Computed values

The band of the Si-O stretch of OH bonded to Si (mixed with the bend of OH bonded to Si; the lower in wavenumber of 2 such; one mode per cell) at the reacting site after the step O-H* + Si(nPr)Cl3 → O-Si(nPr)Cl2* + HCl on amorphous SiO2 with a surface OH density of 4.1 nm⁻² (1.5 nm² cell) was studied in rev-vdW-DF2 (remark: such values missed their lab check in r2SCAN+rVV10; one small patch, and a learned potential made the glass; the product may have lower forms), where its harmonic frequency ω equals 883 cm^-1.